Compound; Space group; System; Functional; Remark; Result
lanthanum gold indium germanide (LaAuInGe2); I-4m2, No. 119; with the lattice vectors of LaAuAgGe2; r²SCAN; -; "DOS near EF (about ±0.2 eV) 0.441 states/eV per atom; free-carrier plasma energy averaged over all directions 5.457 eV; ωp (basal plane) 4.284 eV; intraband plasma frequency ωp (E ∥ c) 7.255 eV; orientation-averaged ρλ product 13.03 10⁻¹⁶ Ω m²; resistivity–mean free path product in the basal plane 21.91 10⁻¹⁶ Ω m²"
yttrium hafnium nitride (Y2HfN); Immm, No. 71; -; PBEsol; -; "DOS near EF (about ±0.2 eV) 0.839 states/eV per atom; ⟨vF⟩ 2.790 10⁵ m/s; VRH shear modulus G 46.76 GPa; Hill Young's modulus EH 118.7 GPa; ν_VRH 0.269; polycrystalline longitudinal elastic wave velocity vl 4.525 km s⁻¹"
intermetallic Ta2CrRu; P4/mmm, No. 123; -; HSE06; -; "DOS near EF (about ±0.2 eV) 0.197 states/eV per atom; ⟨vF⟩ 5.715 10⁵ m/s; VRH shear modulus G 128.4 GPa; Hill Young's modulus EH 331.6 GPa; elastic tensor component C11 515.7 GPa; elastic tensor component C12 135.5 GPa"
intermetallic TiMoAgAl; Pmmm, No. 47; -; HSE06; -; "DOS near EF (about ±0.2 eV) 0.345 states/eV per atom; ⟨vF⟩ 3.883 10⁵ m/s"
intermetallic Ti3Rh; Pm-3n, No. 223; with the lattice vectors of Ti3Au; HSE06; -; DOS near EF (about ±0.2 eV) 1.041 states/eV per atom
Pt3Cd; Pm-3m; -; PBEsol; -; DOS near EF (about ±0.2 eV) 0.982 states/eV per atom
Cu3SbS4; P-43m, No. 215; with the lattice vectors of Cu3AsS4; r²SCAN; -; DOS near EF (about ±0.2 eV) 0.175 states/eV per atom
intermetallic Ti2Mo2Ru; I4/mmm, No. 139; -; HSEsol; -; DOS near EF (about ±0.2 eV) 0.409 states/eV per atom
NbWSSe3; P3m1; at 2 GPa; HSE06+D3(BJ); -; DOS near EF (about ±0.2 eV) 0.333 states/eV per atom
intermetallic CdHfZn4; P6/mmm, No. 191; -; rMS-RPBEl; -; DOS near EF (about ±0.2 eV) 0.292 states/eV per atom
Ti3Ga; Pm-3m; -; HSE06; -; DOS near EF (about ±0.2 eV) 0.644 states/eV per atom
ScPdAuZn; F-43m; -; mBEEF; -; "DOS near EF (about ±0.2 eV) 0.433 states/eV per atom; ⟨vF⟩ 7.571 10⁵ m/s"
intermetallic MgNbGa2; P4/mmm, No. 123; with the lattice vectors of MgZrGa2; LDA; -; "DOS near EF (about ±0.2 eV) 0.568 states/eV per atom; ⟨vF⟩ 5.181 10⁵ m/s"
intermetallic Al2Cu; Pmmm, No. 47; -; LDA; -; DOS near EF (about ±0.2 eV) 0.302 states/eV per atom
intermetallic Ba2AgCuAl6; R-3m, No. 166; -; r²SCAN; -; DOS near EF (about ±0.2 eV) 0.319 states/eV per atom
Ti2S; P-3m1; -; optB88-vdW; -; DOS near EF (about ±0.2 eV) 0.497 states/eV per atom
Sn3Se4Te2; P3m1, No. 156; -; r2SCAN+D3(BJ); -; DOS near EF (about ±0.2 eV) 0.159 states/eV per atom
intermetallic Co4PtAl5; P4/mmm, No. 123; sheared by +2.25% between the [110] and [001] axes; PBEsol; -; "DOS near EF (about ±0.2 eV) 0.348 states/eV per atom; total energy per atom referenced to zero strain 2.362 meV/atom; shear stress 2.834 GPa"
intermetallic MoNi; Pmma, No. 51; -; LDA; -; DOS near EF (about ±0.2 eV) 0.901 states/eV per atom
intermetallic SrMgAuGa; R3m, No. 160; -; r2SCAN+SOC; -; DOS near EF (about ±0.2 eV) 0.543 states/eV per atom
W2RuNi; Pmm2; +2% uniaxial strain along [001]; PBEsol; doubtful: the average over energy may be far from the value at the Fermi level itself, and can even change the other way; DOS near EF (about ±0.2 eV) 0.933 states/eV per atom
gold gallium aluminum antimonide (AuGa2AlSb4); C2/m, No. 12; -; SCAN+rVV10; -; DOS near EF (about ±0.2 eV) 0.455 states/eV per atom
vanadium boride (V2B3); Cmcm, No. 63; +3% axial strain in the [100] direction; HSE06; -; "DOS near EF (about ±0.2 eV) 0.308 states/eV per atom; total energy per atom referenced to zero strain 11.30 meV/atom; uniaxial tensile stress (negative in compression) 14.57 GPa"
intermetallic Mg2NbPd3; P4/mmm, No. 123; -; HSE06; -; "DOS near EF (about ±0.2 eV) 0.348 states/eV per atom; VRH shear modulus G 62.74 GPa; Hill Young's modulus EH 161.7 GPa; elastic tensor component C11 229.2 GPa; elastic tensor component C12 63.54 GPa; elastic tensor component C13 100.1 GPa"
Y3IrPd2Al3; P-62m; -; SCAN; -; DOS near EF (about ±0.2 eV) 0.666 states/eV per atom
NaAgAsCl6; C2; -; optB88-vdW; doubtful: the average over energy may be far from the value at the Fermi level itself, and can even change the other way; DOS near EF (about ±0.2 eV) 0.554 states/eV per atom
intermetallic SrCuSn; P63/mmc, No. 194; -; HSE06; -; "DOS near EF (about ±0.2 eV) 0.545 states/eV per atom; elastic tensor component C11 61.61 GPa; elastic tensor component C12 71.13 GPa; elastic tensor component C13 23.82 GPa; elastic tensor component C33 56.27 GPa; elastic tensor component C44 24.36 GPa"
WTiS2Se2; P-6m2; on the lattice of WNbS2Se2; SCAN; -; DOS near EF (about ±0.2 eV) 0.144 states/eV per atom
silver nickel phosphide (AgNiP); F-43m, No. 216; -; r²SCAN; -; "DOS near EF (about ±0.2 eV) 0.638 states/eV per atom; ⟨vF⟩ 6.112 10⁵ m/s"
intermetallic CaScPt2Al; I-4m2, No. 119; -; mBEEF; -; DOS near EF (about ±0.2 eV) 0.513 states/eV per atom
radium cadmium antimonide (RaCd2Sb2); P-3m1, No. 164; at a pressure of 6 GPa; LDA+SOC; -; DOS near EF (about ±0.2 eV) 0.022 states/eV per atom
intermetallic Hf2Nb2Zn; I4/mmm, No. 139; -; PBEsol; -; "DOS near EF (about ±0.2 eV) 0.990 states/eV per atom; VRH shear modulus G 52.41 GPa; Hill Young's modulus EH 139.2 GPa; elastic tensor component C11 204.1 GPa; elastic tensor component C12 105.0 GPa; elastic tensor component C13 106.9 GPa"